Computed values

formula & symmetry & case & method & remark & result \\
\hline
Fe4 Ni5 & I4/mmm & - & HSE06 & doubtful: it relaxed to a cell whose proportions differ from the given one's by over 8% & electronic density of states near the Fermi level (within about 0.2 eV) 0.245 states/eV per atom; spin polarization near E$_F$ -7.45 %; maximum spin magnetic moment on a single atom 3.428 Bohr magnetons \\
Ca3Y & Cmmm & at 2 GPa & PBEsol & - & electronic density of states near the Fermi level (within about 0.2 eV) 1.716 states/eV per atom; Fermi-surface average of v$_F$ 1.563 10⁵ m/s \\
Mg1 N1 Zr3 & Pm$\bar{3}$m & - & HSE06 & - & electronic density of states near the Fermi level (within about 0.2 eV) 0.346 states/eV per atom \\
Ag3InSnBi & R3 & +1.5% shear strain between [0001] and [1-100] & r2SCAN & - & electronic density of states near the Fermi level (within about 0.2 eV) 0.346 states/eV per atom \\
Cd1 F6 Nb1 & Fm$\bar{3}$m & - & MS2 & doubtful: the average over energy may be far from the value at the Fermi level itself, and can even change the other way & electronic density of states near the Fermi level (within about 0.2 eV) 1.961 states/eV per atom \\
Zr3SSe2Te3 & P3m1 & - & LDA & - & electronic density of states near the Fermi level (within about 0.2 eV) 0.240 states/eV per atom \\
Ge1 Ir1 & P2$_1$3 & - & PBEsol & - & electronic density of states near the Fermi level (within about 0.2 eV) 0.163 states/eV per atom \\
Co3 Ni3 Ru1 & R3m & +2.25% (0001) biaxial strain & r2SCAN & doubtful: the average over energy may be far from the value at the Fermi level itself, and can even change the other way & electronic density of states near the Fermi level (within about 0.2 eV) 1.134 states/eV per atom \\
Sn1 U1 & P4/mmm & - & OFR2 & doubtful: it relaxed to a cell whose proportions differ from the given one's by over 8% & electronic density of states near the Fermi level (within about 0.2 eV) 1.996 states/eV per atom; Fermi-surface average of v$_F$ 2.042 10⁵ m/s; spin polarization near E$_F$ 64.33 %; maximum spin magnetic moment on a single atom 2.859 Bohr magnetons \\
LaCdIn2Al4 & P4/mmm & - & WC & - & electronic density of states near the Fermi level (within about 0.2 eV) 0.356 states/eV per atom \\
Al3 In2 N3 P2 & R3m & +3% [0001] uniaxial strain & PBEsol & - & electronic density of states near the Fermi level (within about 0.2 eV) 0.180 states/eV per atom; total energy per atom referenced to zero strain 9.133 meV/atom; σ$_{uniaxial}$ (tensile > 0) 5.590 GPa \\
Sr2CdGeN & P21/m & -1% biaxial strain in the (001) plane & PBEsol & - & electronic density of states near the Fermi level (within about 0.2 eV) 0.432 states/eV per atom; total energy per atom referenced to zero strain 1.502 meV/atom; mean biaxial stress (tension positive) -1.016 GPa \\